Computed values

Crystal; Symmetry; Method; Result
OsW2Te4; P-1, #2; r2SCAN+rVV10; net spin moment 0.0 μB per atom
MgTi3Ta2Mo2C8; R-3m, #166; r2SCAN; bulk modulus B 272 GPa